1. Ag2Al2SeS3 (C2): r2SCAN+rVV10 smallest splitting between the lowest and next conduction bands near the conduction band minimum 0.68 eV, minimum directional electron effective mass 0.22 m_0, effective electron mass mn* in the direction of largest mass 0.24 m_0, magnitude of the exchange splitting of the conduction band edge 0.00 eV, energy of the next band above the CBM at the same k-point, relative to the CBM 0.73 eV, minimum VB1–VB2 splitting over states near the VBM 0.19 eV